Calculated properties

crystal & symmetry & system & method & remark & top zone-centre optical mode [cm-1] \\
\hline
beta-brass (CuZn) & Pm$\bar{3}$m, cubic & +0.75% biaxial strain in the (111) plane & DFT (LDA) & without LO-TO splitting & 240 \\
CsAgAu2Se2 & C2/m & - & DFT (PBEsol) & without LO-TO splitting & 255 \\
SrCrF6 & Fm-3m & - & PET-OMat-S (machine-learned potential) & without LO-TO splitting & 631 \\
NaBa2Fe2N3 & C2/c & - & MACE-MPA-0 (machine-learned potential) & without LO-TO splitting & 538 \\
trigonal Ag$_{2}$Cu$_{7}$ & P$\bar{3}$1m, trigonal & - & DFT (PBEsol) & without LO-TO splitting & 236 \\
monoclinic CaPbCl$_{4}$ & C2/m, monoclinic & - & rev-vdW-DF2 & without LO-TO splitting & 236 \\
tetragonal UNi$_{2}$Si$_{2}$ & P4/nmm, tetragonal & - & DFT (PBEsol) & without LO-TO splitting & 403 \\
triclinic C$_{7}$H$_{9}$NO$_{6}$S & P$\bar{1}$, triclinic & at 1 GPa & rVV10 & without LO-TO splitting & 3141 \\
orthorhombic Ti$_{2}$N$_{2}$S & Cmc2$_{1}$, orthorhombic & +1% uniaxial strain along [001] & DFT (r2SCAN) & without LO-TO splitting & 786 \\
tetragonal AlPd$_{6}$Te & P4/mmm, tetragonal & - & PET-OMat-S (machine-learned potential) & without LO-TO splitting & 223 \\
monoclinic TiTa$_{2}$WS$_{8}$ & P2/m, monoclinic & - & rVV10 & without LO-TO splitting & 385 \\
monoclinic Cd$_{2}$Al$_{3}$GaTe$_{8}$ & C2, monoclinic & - & PET-OMAD-S (machine-learned potential) & without LO-TO splitting & 335 \\
BaCoGa6 & P4/mmm & - & SevenNet-0 (machine-learned potential) & without LO-TO splitting & 191 \\
orthorhombic Ru$_{5}$Ge & Cmmm, orthorhombic & - & PET-OMat-S (machine-learned potential) & without LO-TO splitting & 238 \\
Y2AsSb & P4/mmm & - & SevenNet-0 (machine-learned potential) & without LO-TO splitting & 162 \\
hexagonal tantalum diboride & - & +3.6% uniaxial strain along [11-20] & PET-MAD-S 1.6 (machine-learned potential) & without LO-TO splitting & 839 \\
cubic PdAgZnCd & F$\bar{4}$3m, cubic & - & hybrid DFT (HSE06) & without LO-TO splitting & 158 \\
rhombohedral ScCuAl$_{4}$Ge$_{2}$ & R$\bar{3}$m, rhombohedral & - & PET-OMat-S (machine-learned potential) & without LO-TO splitting & 300 \\
hexagonal Ru$_{9}$Pt & P$\bar{6}$m2, hexagonal & - & MACE-MPA-0 (machine-learned potential) & without LO-TO splitting & 223 \\
tetragonal CrNi$_{5}$Cu$_{2}$ & I4/mmm, tetragonal & - & MACE-MPA-0 (machine-learned potential) & without LO-TO splitting & 266 \\
monoclinic Ge$_{2}$ZrSnO$_{6}$ & Pm, monoclinic & - & SevenNet-l3i5 (machine-learned potential) & without LO-TO splitting & 702 \\
Ru7Co3 & P-6m2 & - & PET-OMat-S (machine-learned potential) & without LO-TO splitting & 265 \\
rhombohedral Pb$_{4}$CaTe$_{5}$ & R$\bar{3}$m, rhombohedral & - & SevenNet-l3i5 (machine-learned potential) & without LO-TO splitting & 149 \\
tetragonal Zn$_{3}$Lu$_{4}$Ga & P4/mmm, tetragonal & - & PET-OMAD-S (machine-learned potential) & without LO-TO splitting & 150 \\